| Formula | Space group | Theory | Remark | Result | expt. |
|---|---|---|---|---|---|
| C6H4BrNO | P21 | r2SCAN+D3(BJ) | - | density 2.002 g/cm³; mean distance to the nearest neighbour 1.213 Å; shortest distance from Br to its first shell of neighbours 1.895 Å; longest distance from Br to its first shell of neighbours 1.895 Å | - |
| Au4 Cu2 Y1 | I4/mmm, #139 | DFT (r2SCAN) | - | density 13.53 g/cm³; mean distance to the nearest neighbour 2.739 Å; lattice constant a 6.887 Å; lattice constant c 5.194 Å; mean distance from the Cu site to its 10 nearest neighbours 2.760 Å | - |
| Fe4 Ga3 Ge1 | P4/mmm, #123 | DFT (PBEsol) | - | density 9.061 g/cm³; mean distance to the nearest neighbour 2.457 Å; lattice constant a 2.848 Å; lattice constant c 11.41 Å; mean distance from the Ga site to its 8 nearest neighbours 2.479 Å | - |
| CuPtF6 | P-31c | DFT (r2SCAN) | - | density 6.501 g/cm³; mean distance to the nearest neighbour 1.959 Å; lattice constant a 4.872 Å; lattice constant c 9.259 Å; mean distance from the Cu site to its 6 nearest neighbours 1.990 Å | - |
| Cd4 Mg4 Se7 Te1 | Pmm2, #25 | DFT (PBEsol) | - | density 4.563 g/cm³; mean distance to the nearest neighbour 2.598 Å; lattice constant a 4.305 Å; lattice constant b 8.616 Å; lattice constant c 12.04 Å; mean distance from the Mg site to its 4 nearest neighbours 2.599 Å | - |
| Co3 Fe1 Mn1 Ni2 Pd1 | C2/c, #15 | DFT (r2SCAN) | - | density 8.914 g/cm³; mean distance to the nearest neighbour 2.526 Å; lattice constant a 7.346 Å; lattice constant b 7.069 Å; lattice constant c 7.339 Å; β of the conventional cell 90.16 ° | - |
| Mo3 Se2 Te6 Ti1 | P3m1, #156 | r2SCAN+rVV10 | - | density 6.992 g/cm³; mean distance to the nearest neighbour 2.671 Å; lattice constant a 3.532 Å; mean distance from the Ti site to its 6 nearest neighbours 2.660 Å | - |
| Cu1 In4 Ni2 | R-3m, #166 | DFT (r2SCAN) | doubtful: two programs disagree under PBEsol | density 8.101 g/cm³; lattice constant c 25.66 Å | - |
| Ba2La2O5 | P21/c | DFT (r2SCAN) | - | density 6.438 g/cm³; mean distance to the nearest neighbour 2.417 Å; lattice constant a 7.290 Å; lattice constant b 7.156 Å; lattice constant c 7.077 Å; β of the conventional cell 117.9 ° | - |
| As2 Bi1 K4 Sb1 Zn4 | I4mm, #107 | DFT (r2SCAN) | - | density 4.612 g/cm³; mean distance to the nearest neighbour 2.924 Å; lattice constant a 6.365 Å; lattice constant c 15.97 Å; mean distance from the Zn site to its 4 nearest neighbours 2.717 Å | - |
| Ba1 Cd1 Na1 Sb1 | P4_2/mmc, #131 | DFT (r2SCAN) | - | density 5.031 g/cm³; mean distance to the nearest neighbour 3.496 Å | - |
| B1 Ga1 In2 N4 | I-42m, #121 | DFT (r2SCAN) | - | density 6.581 g/cm³; mean distance to the nearest neighbour 1.802 Å; lattice constant a 4.472 Å; lattice constant c 9.242 Å; mean distance from the N site to its first shell of neighbours 1.628 Å | - |
| Cr7 Ga3 | C2/m, #12 | DFT (r2SCAN) | doubtful | density 6.758 g/cm³; mean distance to the nearest neighbour 2.562 Å; lattice constant b 4.231 Å; lattice constant c 5.260 Å; β of the conventional cell 106.4 °; mean distance from the Cr site to its 12 nearest neighbours 2.748 Å | - |
| Al1 C3 Hf5 Ta1 | P3m1, #156 | DFT (r2SCAN) | - | density 11.64 g/cm³; mean distance to the nearest neighbour 2.349 Å; lattice constant a 3.217 Å; lattice constant c 18.09 Å; mean distance from the Al site to its 6 nearest neighbours 2.967 Å | - |
| Cr2 Hf1 N1 | Cm, #8 | DFT (r2SCAN) | doubtful | density 9.144 g/cm³; mean distance to the nearest neighbour 2.054 Å; lattice constant a 8.290 Å; lattice constant b 4.414 Å; lattice constant c 5.906 Å; β of the conventional cell 94.68 ° | - |
| Ge9 Sn1 | I-4, #82 | hybrid DFT (HSE06) | - | density 5.346 g/cm³; mean distance to the nearest neighbour 2.479 Å; lattice constant a 9.119 Å; lattice constant c 5.770 Å; mean distance from the Sn site to its 4 nearest neighbours 2.623 Å | - |
| thortveitite-type zinc pyrophosphate | - | DFT (r2SCAN) | - | density 4.286 g/cm³; mean distance to the nearest neighbour 1.615 Å; lattice constant a 6.547 Å; lattice constant b 8.267 Å; lattice constant c 4.508 Å; β of the conventional cell 104.6 ° | Zn2P2O7 (α, C2/c): density = 4.13 g/cm³ (single crystal, X-ray density, X-ray diffraction) |
| ReFe6Ge6 | P6/mmm | DFT (r2SCAN) | - | density 9.027 g/cm³; mean distance to the nearest neighbour 2.513 Å; lattice constant a 4.982 Å; lattice constant c 8.191 Å; mean distance from the Re site to its 20 nearest neighbours 3.055 Å | - |
| Mo1 Nb1 Ti6 | P4/mmm, #123 | DFT (r2SCAN) | - | density 5.844 g/cm³; mean distance to the nearest neighbour 2.719 Å; lattice constant a 3.846 Å; lattice constant c 9.147 Å; mean distance from the Ti site to its 12 nearest neighbours 2.898 Å | - |
| GeO (germanium monoxide) | P4/nmm, #129 | r2SCAN+rVV10 | - | density 5.251 g/cm³; mean distance to the nearest neighbour 1.903 Å; lattice constant a 3.170 Å; lattice constant c 5.579 Å; mean distance from the O site to its 6 nearest neighbours 2.290 Å | - |
| C7 Si1 Sn2 | Cm, #8 | DFT (r2SCAN) | - | density 5.612 g/cm³; mean distance to the nearest neighbour 1.716 Å; lattice constant a 16.42 Å; lattice constant b 3.090 Å; lattice constant c 4.213 Å; β of the conventional cell 104.5 ° | - |
| Au5 Bi1 Ni1 | P4/mmm, #123 | DFT (r2SCAN) | - | density 15.35 g/cm³; mean distance to the nearest neighbour 2.844 Å; lattice constant a 3.978 Å; lattice constant c 8.563 Å; mean distance from the Bi site to its 8 nearest neighbours 3.028 Å | - |
| Cs2NaGaBr6 | Fm-3m | DFT (PBEsol) | - | density 4.356 g/cm³; mean distance to the nearest neighbour 2.833 Å; lattice constant a 10.85 Å; mean distance from the Ga site to its 6 nearest neighbours 2.537 Å | - |
| Ti2Co3Ge | P63/mmc | DFT (PBEsol) | - | density 7.762 g/cm³; mean distance to the nearest neighbour 2.433 Å; lattice constant a 4.798 Å; lattice constant c 7.406 Å; mean distance from the Ti site to its 16 nearest neighbours 2.788 Å | a = 4.867, c = 7.59 Å (MgZn2 type, x-ray diffraction) |